Computed values

1. clean ruthenium (0001) surface, reaction C3H7O* + H2 → iPrOH + H* at a full inhibitor layer of isopropanol (bound by iPrOH → C3H7O* + ½ H2; 3.8 per nm²), 1.57 nm² cell: r2SCAN+rVV10 (remark: this method missed its lab check on layers' densities and losses; a lower path may exist; the adsorbed molecule has a nearly broken bond) ΔE‡ (from the adsorbed state) 0.67 eV
2. bare TiN(100) slab, reaction AlH3(NMe3) → AlH3* + NMe3* (AlH3(NMe3) = trihydrido(trimethylamine)aluminium) at a full inhibitor layer of aniline (bound by aniline → C6H6N* + ½ H2; 4.5 per nm²), 1.78 nm² cell: optB88-vdW//r2SCAN+rVV10 (remark: not checked against measurements; a higher saddle may lie on the way; from a constrained structure, not a true saddle; its electronic state is in doubt; the inhibitors move aside, over an unknown barrier) ΔE‡ (from the adsorbed state) 2.67 eV
3. β-Si3N4(0001) with 6.0 OH and 6.0 NH per nm², carrying the product of O-H* + Ru(EtCp)(dmpd) → O-Ru(EtCp)* + Hdmpd, reaction Ru(EtCp)* + H2 → RuH* + EtCpH, 1.50 nm² cell: optB88-vdW//r2SCAN+rVV10 (remark: not checked against measurements; a lower path may exist; includes a rearrangement of the surface; the reference surface relaxed to a lower form; the slab has a lower form) ΔE‡ (from the adsorbed state) 1.44 eV
4. amorphous HfO2 (6.7 OH·nm⁻²) following chemisorption of Mo(cht)(CO)3 as Mo(cht)(CO)2* + CO, reaction Mo(cht)(CO)2* + H2 → MoH(CO)2(cht·H)*, 1.19 nm² cell: ωB97M-V//r2SCAN+rVV10 (remark: not checked against measurements; a barrierless path may exist; a lower path may exist; one patch of a glass that a learned potential made; the precursor's own reaction is doubtful; the reference surface relaxed to a lower form; the saddle may be that of another motion; the surface rearranged as it relaxed) ΔE‡ (from the adsorbed state) 1.68 eV, transition-state energy relative to the separated reactants 1.56 eV
5. amorphous SiO2 surface bearing 4.1 OH groups per nm², reaction C10H23Si* + H2 → C10H24Si + H* at a full inhibitor layer of (dimethylamino)dimethyl(octyl)silane (bound by SiMe2(nOct)(NMe2) + H* → SiC10H23* + C2H7N; 2.8 per nm²), 1.45 nm² cell: r2SCAN+rVV10 (remark: this method missed its lab check on layers' densities and losses; crowded by its periodic images; one patch of a glass that a learned potential made; the reference surface relaxed to a lower form; the slab has a lower form) ΔE‡ (from the adsorbed state) 2.45 eV, transition-state energy relative to the separated reactants 2.41 eV